## orthorhombic Ir2WNb in Pmmm, neutral point defect Ir_W, 32-atom cell, chemical potentials of the pure elements
GGA-PBEsol results
defect formation energy: -0.14 eV

## monoclinic GaCdCuS3 in Cm, (0 1 0) facet, 7.7-Å-thick slab
DFT-LDA results
remark: doubtful: it includes the strain energy of another functional's geometry
surface energy: 0.55 J/m²

## tetragonal Pd2RhV2 in I4/mmm, (1 0 1) facet, 8.0-Å-thick slab
vdW-DF-cx results
net moment: 0.13 μB per atom

## tetragonal Pt5YMg4 in P4/mmm, (1 0 1) facet, 9.8-Å-thick slab
HSE results
calculated band gap: 0.00 eV

## monoclinic KCl2 in C2/m, (0 1 0) facet, 8.6-Å-thick slab
GGA-PBEsol results
calculated band gap: 1.84 eV

## Ta2W in I4/mmm, (001) surface, 9.8 Å film
mBEEF results
remark: doubtful: it includes the strain energy of another functional's geometry
surface energy: 2.80 J/m²

## MoSi2-type Ti2Pd in I4/mmm, La substituting for Ti, 1 in 18
r2SCAN+SOC results
remark: doubtful: it includes the strain energy of another functional's geometry
substitution energy: 1.84 eV

## orthorhombic Ga2In2As3Sb in Pmm2, neutral point defect V_Ga (next to 4 As), 32-atom cell, chemical potentials of the pure elements
r²SCAN results
remark: doubtful
defect formation energy: 2.91 eV